formula; case; functional; nearest-neighbor C-Cu distance (shortest) [Å]; Bader charge qB of the C impurity [e]; Voronoi cell volume of the C solute [Å3]
C interstitial at the asymmetric Σ27 (1 -4 1)/(-11 -4 5) grain boundary in fcc Cu (35.4° misorientation); site no. 2 of 65 in order of increasing energy from a machine-learning potential, 1.23 solutes per nm²; DFT (r2SCAN); 1.98; -1.00; 8.0